Calculated properties

crystal & symmetry & system & theory & result \\
\hline
MgC₂ (magnesium dicarbide) & #136 & +1.6% (110) biaxial strain, out-of-plane dimension fixed & r²SCAN & min. optical phonon freq. at Γ (imag. as negative) -124.5 cm-1; average electronic part of the relative permittivity 3.850; n∞ (orientational average) 1.962 \\
2-manganese tetraphosphide & #2 & (010)-plane biaxial strain: +1% & r²SCAN & min. optical phonon freq. at Γ (imag. as negative) 173.2 cm-1 \\
Zr₄Si₂CN & #164 & (0001)-plane biaxial strain: -2.25% & HSE & min. optical phonon freq. at Γ (imag. as negative) 88.49 cm-1 \\
ordered NaCd₀.₅Zn₁.₅Al₀.₅Ga₀.₅O₄ & #1 & - & MACE-MPA-0 (machine-learned potential) & min. optical phonon freq. at Γ (imag. as negative) 79.80 cm-1 \\
Cd₂Si₂P₃Bi & #5 & - & GGA-PBEsol & min. optical phonon freq. at Γ (imag. as negative) 42.78 cm-1 \\
NS2O & P-1 & - & HSE06+D3(BJ) & min. optical phonon freq. at Γ (imag. as negative) 39.94 cm-1 \\
AgPdGa & #187 & same cell size and shape as MgPdGa & HSE & min. optical phonon freq. at Γ (imag. as negative) 13.74 cm-1 \\
SnCdSe₂ & #115 & - & GGA-PBEsol & min. optical phonon freq. at Γ (imag. as negative) -43.16 cm-1 \\